DFT results

DFT (PBE) predicts that Ba4HF3Cl4 [I-42m] has an energy of mixing from BaFCl and BaHCl in the P4/nmm structure of 0.261 meV/atom.